DFT results

r²SCAN run on tetragonal Fe₂GeO₅ (I4₁/amd) finished: heat of formation = -1.63 eV atom⁻¹
r2SCAN+rVV10 run on monoclinic Nb₂OTe₂ (P2₁/m) finished: heat of formation = -1.15 eV atom⁻¹
r2SCAN+rVV10 run on Tl4SnS3 (Cc) finished: density ρ = 7.73 g/cm³, cohesive energy (E_coh) = 3.20 eV atom⁻¹; vs measured: Tl4SnS3 (P4/ncc): density = 7.85 g/cm³ (directly measured density)
r²SCAN run on dzharkenite (FeSe₂) finished: modulus of elasticity in shear = 108 GPa, Young's modulus (Y) = 251 GPa